Compound & Space group & System & Theory & WF [eV] \\
\hline
(010) Ba$_{2}$PtZn$_{3}$ surface & Fmmm, no. 69 & top layer BaZn$_{2}$, then BaPtZn & r2SCAN & 2.93 \\
YbCoC2 & Amm2 & (011) surface, ending in half a plane of Yb over Co & r2SCAN & 2.77 \\
(0001) Ca$_{3}$Mg$_{3}$In$_{2}$Ga surface & P-62m, no. 189 & top layer Mg$_{3}$In$_{2}$, then Ca$_{3}$Ga & r2SCAN & 3.70 \\
(010) Dy$_{2}$Al$_{3}$Si$_{2}$ surface & C2/m, no. 12 & top layer Dy$_{2}$Al$_{3}$Si$_{2}$, then Dy$_{2}$Al$_{3}$Si$_{2}$ & r2SCAN & 3.93 \\
(10-11) ThFe$_{5}$ surface & P6/mmm, no. 191 & top layer Fe, then Fe and Fe & r2SCAN & 3.85 \\
tetragonal Pt2SmSi2 & P4/nmm & (001) surface, Si-terminated, with 2 Pt beneath & r2SCAN & 4.64 \\
(101) YFe$_{4}$Al$_{8}$ surface & I4/mmm, no. 139 & top layer Al, then Al and Fe$_{2}$Al$_{2}$ & r2SCAN & 4.23 \\
Sr2NiPt3Al4 & P-4m2 & (101) surface, ending in half a plane of Sr over PtAl & r2SCAN & 2.93 \\
(001) NdMgSn surface & I4/mmm, no. 139 & top layer Nd, then Sn & r2SCAN & 2.95 \\
(01-12) CaNbO$_{3}$ surface & R3c, no. 161 & top layer O, then Nb & r2SCAN & 1.94 \\
(001) Ge$_{5}$Se$_{6}$ surface & C2/m, no. 12 & top layer half a plane of Ge, then 3 Se & r2SCAN & 4.88 \\
(001) Na$_{4}$AuTl surface & Fmmm, no. 69 & top layer Na, then 2 Au & r2SCAN & 2.54 \\
(100) MnNi$_{2}$Al$_{3}$ surface & P4/mmm, no. 123 & top layer MnNi$_{2}$, then 3 Al & r2SCAN & 4.35 \\
(011) W$_{3}$Mo surface & Immm, no. 71 & top layer W, then W and W & r2SCAN & 4.08 \\
(001) Y$_{2}$B$_{5}$ surface & P2$_{1}$/c, no. 14 & top layer 2 Y, then B & r2SCAN & 2.60 \\
(001) Rh$_{4}$In$_{3}$Ga surface & P4/mmm, no. 123 & top layer half a plane of In, then Rh & r2SCAN & 3.90 \\